First-principles data

| Formula | Space group | Method | Remark | ΔE relative to the Cm ordered structure (60% unlike pairs) [meV per atom] |
|---|---|---|---|---|
| Rb2GeBr3Cl2I | P1 | PBE0 | doubtful: it includes the strain energy of another functional's geometry | 5.287 |